Computed values

Crystal, Space group, System, Theory, Remark, Result
amorphous In-Zn oxide (In:Zn = 1:3), -, "O atom (bonded to 4 Zn; 3.71 Å from the defect) at interstitial H (charge -1; as a hydroxyl; nearest metals Zn at 2.3 Å, Zn at 2.5 Å, Zn at 2.7 Å, In at 2.7 Å and In at 2.7 Å)", LAK on r²SCAN geometries, "such values missed their lab check; a learned potential made the glass; it may ionize in a larger cell; metals trap two of the electrons, and in HSE06 such forms are almost never as stable as charge +1", C_Q(¹⁷O) 3.24 MHz
(101) surface of α-cristobalite SiO₂ with 4.9 Q³ silanols per nm², -, "reaction O-Mg(C5H5)* + H2 → O-MgH* + CpH (co-reactant's ligand exchange; following O-H* + MgCp2 → O-Mg(C5H5)* + CpH; the grafted Mg is bonded to one O and one OH of the surface), 1.63 nm² supercell", transition-state theory on rev-vdW-DF2//r²SCAN+rVV10, r2SCAN+rVV10 missed its lab check on barriers; the products lie above the transition state, log10 of the reaction rate per free site (s⁻¹) from the gas phase at 1 Torr and 100 °C -10.3; log10 of the reaction rate per free site (s⁻¹) from the gas phase at 1 Torr and 200 °C -7.3; log10 of the reaction rate per free site (s⁻¹) from the gas phase at 1 Torr and 300 °C -5.4; log10 of the reaction rate per free site (s⁻¹) from the gas phase at 1 Torr and 400 °C -4.1
a 4-layer stack of GaS in AbbA BccB CbbC AccA stacking, -, "sites lettered from the bottom, anions in capitals", HSE06 on r²SCAN+rVV10 geometries, not checked against measurements, theoretical band gap 2.5 eV
4H-SiC, P63mc, "Be on C's site, 4H polytype, charge +3, spin 1/2, on the quasi-cubic site of C, about C1 symmetry", HSE06 hybrid DFT, -, net unpaired spin on all beryllium atoms combined 0.10 electrons; net unpaired spin on all carbon atoms combined 0.27 electrons; net unpaired spin on all silicon atoms combined 0.63 electrons